At the r²SCAN, with independent particles level, W2Co3P (P63/mmc) shows a film k at 365 nm of 3.19 and a real part of the film's complex refractive index at 365 nm of 3.38.

At the r²SCAN+rVV10, with independent particles level, Pt7Cu5 (Pmm2) shows a film k at 365 nm of 2.83 and a real part of the film's complex refractive index at 365 nm of 1.64.

According to r²SCAN with the gap of HSE06, with independent particles, UGeTe4 (No. 36) has a film k at 365 nm of 1.43 and a real part of the film's complex refractive index at 365 nm of 3.48.

At the r²SCAN with the gap of HSE06, with independent particles level, NaCrSe2 (No. 166) shows a film k at 365 nm of 1.16 and a real part of the film's complex refractive index at 365 nm of 2.62.

At the r²SCAN+U with the gap of HSE06, with independent particles level, Mn3Ga2O8 (C2/m) shows a film k at 365 nm of 0.09 and a real part of the film's complex refractive index at 365 nm of 2.45.

At the r²SCAN+U with the gap of HSE06, with independent particles level, CrTiO4(SO4) (No. 1) shows a film k at 365 nm of 0.18 and a real part of the film's complex refractive index at 365 nm of 2.52.

At the r²SCAN+U with the gap of HSE06, with independent particles level, NaCuO2 (C2/m) shows a film k at 365 nm of 0.18 and a real part of the film's complex refractive index at 365 nm of 2.72.

At the r²SCAN with the gap of HSE06, with independent particles level, Ag3BiTe3 (No. 148) shows a film k at 365 nm of 3.20 and a real part of the film's complex refractive index at 365 nm of 1.81.

According to r²SCAN, with independent particles, Cu3Mn3Te8 (No. 166) has a film k at 365 nm of 1.48 and a real part of the film's complex refractive index at 365 nm of 1.95.

At the r²SCAN, with independent particles level, La3Ir2Zn3 (No. 63) shows a film k at 365 nm of 2.80 and a real part of the film's complex refractive index at 365 nm of 2.20.

At the r²SCAN, with independent particles level, UNi4Pt (No. 216) shows a film k at 365 nm of 3.05 and a real part of the film's complex refractive index at 365 nm of 2.29.

According to r²SCAN, with independent particles, BiSc6Se5 (No. 12) has a film k at 365 nm of 1.58 and a real part of the film's complex refractive index at 365 nm of 2.18.